[r2SCAN+rVV10] TiSbTe4 (space group #12): E_F-referenced center of mass of the occupied Te 5s partial DOS = -10.93 eV, 5p orbital population per Te atom (occupied states) = 4.3, E_F-referenced center of mass of the occupied Te 5p partial DOS = -2.48 eV
[r2SCAN] Y4AsS3 (space group #221): E_F-referenced center of mass of the occupied S 3p partial DOS = -5.46 eV